Computed values

Crystal	Space group	Method	Remark	Volume [Å³/atom]
NiPdLa$_4$O$_8$	No. 12	MACE-MPA-0 (machine-learned potential)	not the ground state	15